Pt-Sn compound Pt7Sn (#225) by LAK → theoretical band gap Eg 0.00 eV
NbTiN2 (Pmc21) by HSE → theoretical band gap Eg 0.00 eV